Simulation summary

r²SCAN + one-dimensional multiphonon theory with HSE06 coupling run on hexagonal La2O3, Zn substitutional on La, μ_tot(q = 0) = 1 μB, μ_tot(q = -1) = 0 μB (remark: the same atoms are lower as another defect; the host also self-traps holes; from an extrapolated curve; near or past the s-wave limit, so it only shows fast capture; such values missed their lab check badly, and real capture can be far faster) finished: direct multiphonon hole capture cross-section at 300 K, charge state -1 = 7.7e-16 cm²
r²SCAN run on InGaZnO4 with an amorphous structure, O atom (bonded to 2 In and 2 Ga; 3.15 Å from the defect) at an O vacancy (charge 0; the missing O was bonded to 1 In, 1 Ga and 2 Zn; nearest metals Zn at 1.5 Å, Ga at 2.0 Å, Zn at 2.3 Å, In at 2.9 Å and Ga at 3.3 Å) (remark: not checked against measurements; a learned potential made the glass; with the core hole its sign may differ) finished: O 1s binding energy shift without final-state effects, relative to the O average in the defect-free film = -0.16 eV, initial-state O 1s core-level binding energy shift relative to the same atom in the defect-free structure = 0.01 eV
B3LYP-D4/C-PCM run on the aqueous oxidation of the Si-H bond of Si(SiH3)(NH2)(OH)-H (a cluster model of silicon with nitrogen) by HO2⁻, 3 further explicit waters, etchant at 1 mol/L, multistep oxidation (remark: this method missed its lab check; probably overstates the barrier, as another protonated group would leave first) finished: free energy rise between the two structures that determine the ωB97M-V barrier (25 °C) = 41.4 kJ mol⁻¹
r²SCAN+rVV10 run on AlCl3 adsorbed on Ge(111), with one H on each top Ge atom, coverage 0.80 per nm², intact finished: Q_Bader(adsorbate), net = -0.03 e, vacuum level shift upon adsorption = 0.82 eV
optB88-vdW on rev-vdW-DF2 geometries run on unmodified molybdenum (110), ordered monolayer of the carboxylic acid C12H24O2 (R-COOH → RCOO* + ½ H2, R = undecyl) (remark: this kind of calculation missed its lab check; at one density or more, a carboxylate has bent over, and binds through its carbon too) finished: molecular areal density of lowest energy per molecule (candidates 3.58, 4.09 and 4.77) = 3.58 molecules/nm²
r²SCAN+rVV10 run on a free-standing (101) film of 6 cation layers cut from tetragonal (P42/nmc) HfO2, indexed on a 3.6 × 3.6 × 5.2 Å cell, bare, doped with 1 N for O and 1 F for O per 45 Å² cell, dopants in the second cation layer (remark: this method missed its lab check; includes the doped film's leaving its phase; the doped film is only metastable with the dopants in the middle) finished: dopant segregation energy with respect to the film centre (negative if favourable) = -1.095 eV per N
harmonic transition-state theory on r²SCAN+rVV10//rev-vdW-DF2 run on elementary step AlBrCl2* → AlBrCl* + Cl* at the Al/Sc-terminated (111) surface of Al3Sc (remark: the same calculation in rev-vdW-DF2 missed its lab check on barriers) finished: log₁₀ of the forward rate constant k_f (s⁻¹) at 200 °C = 10.1, log₁₀ of the forward rate constant k_f (s⁻¹) at 300 °C = 10.5, log₁₀ of the forward rate constant k_f (s⁻¹) at 400 °C = 10.8, log10 of the reverse reaction rate per site in s⁻¹ at unit coverages and 300 °C = 9.3, log10 of the reaction probability per gas-surface collision at 300 °C = 0.0
r²SCAN ΔSCF on r²SCAN+rVV10 geometries run on clean NiSi(010) slab (Miller indices referred to the Pnma cell with b shortest), Ta atom (bonded to 5 Cl, and to 2 Ni and Si of the surface) of intact adsorbed TaCl5, at a coverage of 0.89/nm² (remark: not checked against measurements; the thin slab distorts; the surface is metastable, as it has a lower form; at best metastable, as a reacted form is lower; less sure for a transition metal in a compound) finished: ΔBE(Ta 4f7/2) vs. Ta bonded to 5 Cl in gas-phase TaCl5, after adding the work function Φ of the adsorbate-free surface = -4.13 eV, initial-state Ta 4f7/2 CLS vs Ta bonded to 5 Cl in TaCl5(g), after adding Φ of the adsorbate-free surface = -0.74 eV, core-hole relaxation component of the tantalum 4f7/2 binding energy shift relative to Ta bonded to 5 Cl in an isolated TaCl5 molecule, vacuum-aligned by adding the work function of the adsorbate-free slab = -3.39 eV